Computed values

r²SCAN+U+rVV10 gives MnZnCsCl5 (space group C2/c) a Zn quadrupolar coupling magnitude of 3.05 MHz, a highest Zn NQR frequency of 0.876 MHz, a main component Vzz of the EFG tensor at Mn of -5.16 ×10²¹ V/m², an EFG asymmetry parameter η at the Mn site of 0.91, a Mn quadrupolar coupling magnitude of 41.2 MHz and a highest Mn NQR frequency of 11.0 MHz.
r²SCAN+rVV10 gives BeIBr (space group Ima2) an I quadrupolar coupling magnitude of 580 MHz, a highest I NQR frequency of 170 MHz, a main component Vzz of the EFG tensor at Br of -23.4 ×10²¹ V/m², an EFG asymmetry parameter η at the Br site of 0.05, a Br quadrupolar coupling magnitude of 175 MHz and a highest Br NQR frequency of 87.4 MHz.